Calculated properties

Task: estimate the unimolecular rate theory on ωB97M(2)//PBE0-D3(BJ) result for gaseous Al(CH3)I2 (10 Pa in 100 Pa of N2) (remark: the same calculation in ωB97M-V missed its lab check on main-group rates).
Answer: log10 of an upper bound on the total one-step unimolecular decomposition rate in s⁻¹ (100 °C) -29.2, log10 of an upper bound on the total one-step unimolecular decomposition rate in s⁻¹ (200 °C) -19.4, log10 of an upper bound on the total one-step unimolecular decomposition rate in s⁻¹ (300 °C) -13.1, log10 of an upper bound on the total one-step unimolecular decomposition rate in s⁻¹ (400 °C) -8.9 and temperature at which an upper bound on the total one-step unimolecular decomposition rate reaches 0.01 s⁻¹ 690 °C

Q: What does unimolecular rate theory on r²SCAN-D4//PBE0-D3(BJ) give for gaseous WO2Br2 (10 Pa in 100 Pa of N2) (remark: the same calculation in ωB97M-V missed its lab check on main-group rates)?
A: The log10 of an upper bound on the total one-step unimolecular decomposition rate in s⁻¹ (100 °C) is -37.9, the log10 of an upper bound on the total one-step unimolecular decomposition rate in s⁻¹ (200 °C) is -26.7, the log10 of an upper bound on the total one-step unimolecular decomposition rate in s⁻¹ (300 °C) is -19.6 and the log10 of an upper bound on the total one-step unimolecular decomposition rate in s⁻¹ (400 °C) is -14.6.

Q: What does unimolecular rate theory on PBE0-D3(BJ) give for gaseous CH3NC(CH3)NCH2 (10 Pa in 100 Pa of N2) (remark: the same calculation in ωB97M-V missed its lab check on main-group rates; faster routes may be missing)?
A: The log10 of an upper bound on the total one-step unimolecular decomposition rate in s⁻¹ (100 °C) is -23.6, the log10 of an upper bound on the total one-step unimolecular decomposition rate in s⁻¹ (200 °C) is -14.5, the log10 of an upper bound on the total one-step unimolecular decomposition rate in s⁻¹ (300 °C) is -8.5, the log10 of an upper bound on the total one-step unimolecular decomposition rate in s⁻¹ (400 °C) is -4.4 and the temperature at which an upper bound on the total one-step unimolecular decomposition rate reaches 0.01 s⁻¹ is 475 °C.

Q: What does unimolecular rate theory on ωB97M(2)//PBE0-D3(BJ) give for gaseous Co(CH2CHCH2)(CO)3 (10 Pa in 100 Pa of N2) (remark: the same calculation in ωB97M-V missed its lab check on main-group rates)?
A: The log10 of an upper bound on the total one-step unimolecular decomposition rate in s⁻¹ (100 °C) is -3.8, the log10 of an upper bound on the total one-step unimolecular decomposition rate in s⁻¹ (200 °C) is 0.8, the log10 of an upper bound on the total one-step unimolecular decomposition rate in s⁻¹ (300 °C) is 3.6, the log10 of an upper bound on the total one-step unimolecular decomposition rate in s⁻¹ (400 °C) is 5.1 and the temperature at which an upper bound on the total one-step unimolecular decomposition rate reaches 0.01 s⁻¹ is 135 °C.

Task: estimate the unimolecular rate theory on CCSD(T)//PBE0-D3(BJ) result for gaseous PtCl2 (10 Pa in 100 Pa of N2) (remark: the same calculation in ωB97M-V missed its lab check on main-group rates; the program warned about an electronic state; spin-orbit coupling is treated only roughly).
Answer: log10 of an upper bound on the total one-step unimolecular decomposition rate in s⁻¹ (100 °C) -36.2, log10 of an upper bound on the total one-step unimolecular decomposition rate in s⁻¹ (200 °C) -26.3, log10 of an upper bound on the total one-step unimolecular decomposition rate in s⁻¹ (300 °C) -19.9 and log10 of an upper bound on the total one-step unimolecular decomposition rate in s⁻¹ (400 °C) -15.5

Task: estimate the unimolecular rate theory on PBE0-D3(BJ) result for gaseous ZrCpCl3 (10 Pa in 100 Pa of N2) (remark: the same calculation in ωB97M-V missed its lab check on main-group rates).
Answer: log10 of an upper bound on the total one-step unimolecular decomposition rate in s⁻¹ (100 °C) -37.7, log10 of an upper bound on the total one-step unimolecular decomposition rate in s⁻¹ (200 °C) -25.7, log10 of an upper bound on the total one-step unimolecular decomposition rate in s⁻¹ (300 °C) -17.9, log10 of an upper bound on the total one-step unimolecular decomposition rate in s⁻¹ (400 °C) -12.4 and temperature at which an upper bound on the total one-step unimolecular decomposition rate reaches 0.01 s⁻¹ 740 °C

Q: What does unimolecular rate theory on r²SCAN-D4//PBE0-D3(BJ) give for gaseous Si(CH3)3(N(C(CH3)(NCH(CH3)2))(CH(CH3)2)) (10 Pa in 100 Pa of N2) (remark: the same calculation in ωB97M-V missed its lab check on main-group rates; faster routes may be missing)?
A: The log10 of an upper bound on the total one-step unimolecular decomposition rate in s⁻¹ (100 °C) is -16.5, the log10 of an upper bound on the total one-step unimolecular decomposition rate in s⁻¹ (200 °C) is -9.2, the log10 of an upper bound on the total one-step unimolecular decomposition rate in s⁻¹ (300 °C) is -4.0, the log10 of an upper bound on the total one-step unimolecular decomposition rate in s⁻¹ (400 °C) is -0.3 and the temperature at which an upper bound on the total one-step unimolecular decomposition rate reaches 0.01 s⁻¹ is 350 °C.

Q: What does unimolecular rate theory on PBE0-D3(BJ) give for gaseous MoOI2 (10 Pa in 100 Pa of N2) (remark: the same calculation in ωB97M-V missed its lab check on main-group rates)?
A: The log10 of an upper bound on the total one-step unimolecular decomposition rate in s⁻¹ (100 °C) is -28.5, the log10 of an upper bound on the total one-step unimolecular decomposition rate in s⁻¹ (200 °C) is -20.0, the log10 of an upper bound on the total one-step unimolecular decomposition rate in s⁻¹ (300 °C) is -14.5 and the log10 of an upper bound on the total one-step unimolecular decomposition rate in s⁻¹ (400 °C) is -10.7.

Task: estimate the unimolecular rate theory on PBE0-D3(BJ) result for gaseous Ir(Me-amd)(CO)2 (10 Pa in 100 Pa of N2, Me-amd: N,N'-dimethylacetamidinate) (remark: the same calculation in ωB97M-V missed its lab check on main-group rates).
Answer: log10 of an upper bound on the total one-step unimolecular decomposition rate in s⁻¹ (100 °C) -22.8, log10 of an upper bound on the total one-step unimolecular decomposition rate in s⁻¹ (200 °C) -14.2, log10 of an upper bound on the total one-step unimolecular decomposition rate in s⁻¹ (300 °C) -8.5, log10 of an upper bound on the total one-step unimolecular decomposition rate in s⁻¹ (400 °C) -4.5 and temperature at which an upper bound on the total one-step unimolecular decomposition rate reaches 0.01 s⁻¹ 485 °C

Q: What does unimolecular rate theory on ωB97M(2)//PBE0-D3(BJ) give for gaseous CH3CCC(CH3)O (10 Pa in 100 Pa of N2) (remark: the same calculation in ωB97M-V missed its lab check on main-group rates; faster routes may be missing)?
A: The log10 of an upper bound on the total one-step unimolecular decomposition rate in s⁻¹ (100 °C) is -32.8, the log10 of an upper bound on the total one-step unimolecular decomposition rate in s⁻¹ (200 °C) is -21.9, the log10 of an upper bound on the total one-step unimolecular decomposition rate in s⁻¹ (300 °C) is -14.8, the log10 of an upper bound on the total one-step unimolecular decomposition rate in s⁻¹ (400 °C) is -9.9 and the temperature at which an upper bound on the total one-step unimolecular decomposition rate reaches 0.01 s⁻¹ is 655 °C.

Q: What does unimolecular rate theory on CCSD(T)//PBE0-D3(BJ) give for gaseous SiCl4 (10 Pa in 100 Pa of N2) (remark: the same calculation in ωB97M-V missed its lab check on main-group rates)?
A: The log10 of an upper bound on the total one-step unimolecular decomposition rate in s⁻¹ (100 °C) is -45.7, the log10 of an upper bound on the total one-step unimolecular decomposition rate in s⁻¹ (200 °C) is -32.7, the log10 of an upper bound on the total one-step unimolecular decomposition rate in s⁻¹ (300 °C) is -24.4 and the log10 of an upper bound on the total one-step unimolecular decomposition rate in s⁻¹ (400 °C) is -18.6.

Task: estimate the unimolecular rate theory on ωB97M(2)//PBE0-D3(BJ) result for gaseous CH3NCCH2 (10 Pa in 100 Pa of N2) (remark: the same calculation in ωB97M-V missed its lab check on main-group rates; faster routes may be missing).
Answer: log10 of an upper bound on the total one-step unimolecular decomposition rate in s⁻¹ (100 °C) -14.1, log10 of an upper bound on the total one-step unimolecular decomposition rate in s⁻¹ (200 °C) -8.0, log10 of an upper bound on the total one-step unimolecular decomposition rate in s⁻¹ (300 °C) -4.1, log10 of an upper bound on the total one-step unimolecular decomposition rate in s⁻¹ (400 °C) -1.4 and temperature at which an upper bound on the total one-step unimolecular decomposition rate reaches 0.01 s⁻¹ 375 °C